r²SCAN gives orthorhombic Sc8Ru2Zn (No. 44) a 3d-projected local density of states at the Fermi level per eV per scandium atom of 0.83, a 4d-projected local density of states at the Fermi level per eV per ruthenium atom of 0.31 and a 3d-projected local density of states at the Fermi level per eV per zinc atom of 0.015.